## H_i close to the Si(001)–HfSiO₄ boundary, 3.7 Å from interface 1 into the Si, upper Si(001)–HfSiO₄ interface, q = +1: bonded to 2 Si, q = -1: bonded to 1 Si
HISS results
remark: one site in one model; a metastable level in HSE06; its depth differs with its charge; the same calculation in HSE06 missed its lab check
Et − Ev (+1/0), Si: 0.96 eV
Et − Ev (0/-1), Si: 0.22 eV

## a Si vacancy near the interface of SiO2 on Si(111), 4.0 Å into the Si from interface 1, at a site bonded to 4 Si
HISS results
remark: one site in one model; a nearby site is lower; a lower state of another sort isn't counted; the same calculation in HSE06 missed its lab check
Et − Ev (+1/0), Si: 0.13 eV
Et − Ev (0/-1), Si: 1.05 eV